Q: What does r2SCAN+SOC give for a neutral Zn-on-Au antisite (15-fold site) in Ca-Au-Zn compound CaAu6Zn6 in P6/mmm (39-site supercell, all Δμ = 0 relative to the elemental phases) (remark: doubtful: it includes the strain energy of another functional's geometry)?
A: The formation enthalpy is 0.06 eV.

Task: estimate the r2SCAN+D3(BJ)-ATM result for a neutral vacant Se site (site 2 of 5) in Hf4S2Se5Te in Pm (48-site supercell, all Δμ = 0 relative to the elemental phases) (remark: doubtful: it includes the strain energy of another functional's geometry).
Answer: formation enthalpy 3.86 eV

Q: What does mBEEF give for a neutral H interstitial defect in calcium lead iodide Ca2PbI6 in P-31m (27-site supercell, all Δμ = 0 relative to the elemental phases) (remark: doubtful: it includes the strain energy of another functional's geometry)?
A: The formation enthalpy is 2.38 eV.

Q: What does SevenNet-0 (machine-learned potential) give for a neutral Zn interstitial in Ca-Zn-Ga-Al compound Ca2Zn3Ga4Al in P-4m2 (30-site supercell, all Δμ = 0 relative to the elemental phases)?
A: The formation enthalpy is 1.26 eV.

Q: What does r2SCAN give for a neutral vacant Ru site in Ta-Ru-Al compound Ta3Ru2Al in P4/mmm (24-site supercell, all Δμ = 0 relative to the elemental phases)?
A: The formation enthalpy is 2.47 eV.

Q: What does r2SCAN give for a neutral C interstitial in SnGe14C in P3m1 (48-site supercell, all Δμ = 0 relative to the elemental phases)?
A: The formation enthalpy is -0.10 eV.

Q: What does PET-OMat-S (machine-learned potential) give for a neutral S vacancy (site 6 of 8) in Zr2WMoS8 in Pm (24-atom cell, from the pure elements) (remark: doubtful: it includes the strain energy of another functional's geometry)?
A: The formation enthalpy is 2.13 eV.

Q: What does r2SCAN+D3(BJ) give for a neutral B-on-Ga antisite (site 1 of 4) in Ga4BAs3Sb2 in R3m (40-atom cell, from the pure elements) (remark: doubtful: it includes the strain energy of another functional's geometry)?
A: The formation enthalpy is 2.04 eV.

Task: estimate the r2SCAN result for a neutral Ag-on-In antisite (next to 9 Ag and 3 In) in Ag-In compound Ag5In4 in P-1 (36-site supercell, μ_In at the In-rich limit).
Answer: formation enthalpy -0.01 eV

Q: What does OFR2 give for a neutral vacant Sc site in Y-Sc-Pd compound YScPd2 in Fm-3m (32-site supercell, all Δμ = 0 relative to the elemental phases) (remark: doubtful: it includes the strain energy of another functional's geometry)?
A: The formation enthalpy is 1.65 eV.

Task: estimate the SG4 result for a neutral vacant Ga site (5-fold site) in Ca-Ni-Ga compound CaNiGa6 in P4/mmm (32-site supercell, all Δμ = 0 relative to the elemental phases) (remark: doubtful: it includes the strain energy of another functional's geometry).
Answer: formation enthalpy 0.86 eV

Q: What does PBEsol give for a neutral Sb-on-As antisite (site 3 of 3) in Al6As5Sb in R3 (48-atom cell, from the pure elements)?
A: The formation enthalpy is 0.86 eV.

Task: estimate the PBEsol result for a neutral Ga-on-Ca antisite in Ca-Pt-Ga compound CaPtGa in P-6m2 (36-site supercell, all Δμ = 0 relative to the elemental phases).
Answer: formation enthalpy 1.30 eV

Task: estimate the HSE06 result for a neutral Rh-on-Zn antisite (next to 4 Rh and 4 Zn) in Sr-Rh-Zn compound Sr2Rh5Zn5 in Pmmm (24-site supercell, all Δμ = 0 relative to the elemental phases) (remark: doubtful: it includes the strain energy of another functional's geometry).
Answer: formation enthalpy 0.49 eV

Q: What does PBEsol give for a neutral La-on-Na antisite (site 1 of 2) in LaNa2SbTe4 in P2/m (32-site supercell, all Δμ = 0 relative to the elemental phases)?
A: The formation enthalpy is -0.40 eV.

Task: estimate the HSE06 result for a neutral Cu vacancy in MgPd9Cu2 in P4/mmm (48-atom cell, from the pure elements) (remark: doubtful: it includes the strain energy of another functional's geometry).
Answer: formation enthalpy 1.62 eV

Q: What does PBEsol give for a neutral Pt-on-Sc antisite (11-fold site) in scandium platinum telluride Sc6PtTe2 in P31m (27-site supercell, all Δμ = 0 relative to the elemental phases)?
A: The formation enthalpy is 0.09 eV.

Q: What does r2SCAN+D3(BJ) give for a neutral Cd-on-Te antisite (site 2 of 2) in Cd7Se5Te2 in R3m (42-site supercell, all Δμ = 0 relative to the elemental phases)?
A: The formation enthalpy is 2.85 eV.

Q: What does PBEsol give for a neutral Cu-on-Ca antisite (16-fold site) in Ca-Pt-Cu compound Ca3Pt7Cu2 in C2/m (36-site supercell, all Δμ = 0 relative to the elemental phases)?
A: The formation enthalpy is 3.09 eV.

Q: What does LDA give for a neutral vacant Si site (site 4 of 7) in tin silicide Sn5Si7 in Pmm2 (24-site supercell, μ_Sn at the Sn-rich limit)?
A: The formation enthalpy is 2.50 eV.

Task: estimate the HSE06 result for a neutral vacant Zr site in Al3CuNiPdZr3 in P-6 (27-site supercell, all Δμ = 0 relative to the elemental phases) (remark: doubtful: it includes the strain energy of another functional's geometry).
Answer: formation enthalpy 3.56 eV

Task: estimate the LAK result for a neutral vacant Zr site in ordered Hf0.5Zr0.5O2 in I4_1/amd (24-site supercell, all Δμ = 0 relative to the elemental phases) (remark: doubtful: it includes the strain energy of another functional's geometry).
Answer: formation enthalpy 17.11 eV

Task: estimate the MS0 result for a neutral N-on-C antisite (3-fold site) in CuK3C4N4 in R3c (24-site supercell, all Δμ = 0 relative to the elemental phases) (remark: doubtful: it includes the strain energy of another functional's geometry).
Answer: formation enthalpy 1.04 eV

Task: estimate the PBEsol result for a neutral vacant Sc site (next to 4 Au and 4 Pt) in Sc-Pt-Au compound Sc4PtAu3 in Pmmm (32-site supercell, all Δμ = 0 relative to the elemental phases).
Answer: formation enthalpy 1.48 eV

Q: What does r2SCAN give for a neutral vacant Zn site (site 4 of 5) in ordered Mg0.375Zn0.625O in R3m (48-site supercell, all Δμ = 0 relative to the elemental phases)?
A: The formation enthalpy is 6.09 eV.

Q: What does PBEsol give for a neutral Ba interstitial in barium osmium cobalt oxide BaOsCoO6 in P312 (27-site supercell, all Δμ = 0 relative to the elemental phases) (remark: doubtful)?
A: The formation enthalpy is -2.07 eV.

Task: estimate the r2SCAN+rVV10 result for a neutral vacant O site in rubidium platinum oxide Rb3PtO4 in I4/mmm (32-site supercell, all Δμ = 0 relative to the elemental phases).
Answer: formation enthalpy 0.67 eV

Task: estimate the LDA result for a neutral vacant Co site (site 3 of 3) in yttrium iron cobalt silicide Y2FeCo3Si4 in P-4m2 (40-site supercell, all Δμ = 0 relative to the elemental phases) (remark: doubtful: it includes the strain energy of another functional's geometry).
Answer: formation enthalpy 1.96 eV

Task: estimate the HSE06 result for a neutral vacant Te site (site 4 of 4) in ordered PbS0.125Te0.875 in P-1 (32-site supercell, all Δμ = 0 relative to the elemental phases).
Answer: formation enthalpy 2.24 eV

Q: What does PET-MAD-S 1.6 (machine-learned potential) give for a neutral vacant Se site in Ag2SbTe2Se in Cm (36-site supercell, all Δμ = 0 relative to the elemental phases)?
A: The formation enthalpy is 0.55 eV.

Task: estimate the r2SCAN result for a neutral vacant Co site (site 2 of 3) in ruthenium cobalt silicide RuCo7Si8 in R3 (32-site supercell, all Δμ = 0 relative to the elemental phases).
Answer: formation enthalpy 1.19 eV

Task: estimate the r2SCAN result for a neutral Ge-on-Cu antisite (12-fold site) in titanium copper germanide Ti3Cu4Ge2 in P31m (27-site supercell, all Δμ = 0 relative to the elemental phases).
Answer: formation enthalpy 0.34 eV